Calculated properties

According to DLPNO-CCSD(T)/CBS//B3LYP-D4 plus ωB97M-V/SMD solvation, the wet-etch step in which OH⁻ breaks the Si-O bond of Si(OH)3-OH in water (2 further explicit waters, etchant at 1 mol/L, associative path) (remark: this method missed its lab check; the change with temperature is unreliable) has a base-10 logarithm of the per-bond Eyring rate in s⁻¹ at 80 °C and an etchant concentration of 1 mol L⁻¹ of 5.6.